First-principles data

- OH-terminated α-cristobalite SiO2(101) with 4.9 single Si-OH groups per nm², band of the bend of OH bonded to Si (mixed with the Si-O stretch of OH bonded to Si; motion of the slab's own bonds; the higher in wavenumber of 2 such; one mode per cell) at the reacting site after the step O-H* + MoOCl4 → O-MoOCl3* + HCl, computational cell 1.6 nm² in area: PBEsol (remark: not checked against measurements; the product may have lower forms; rough, from few k-points) in-plane IR intensity per cell (x + y) 37 km/mol
- H/Si(110) (H-capped everywhere but the reacting site), band of the bend of SiH bonded to Ge and two Si (2 modes per cell) beside the reacting site before the step SiH3CH3(g) → SiH2CH3* + H* (at two bonded surface atoms (bare Ge and bare Ge)), computational cell 1.3 nm² in area: PBEsol (remark: not checked against measurements) IR band intensity per simulation cell (electric field along the surface normal) 0.9 km/mol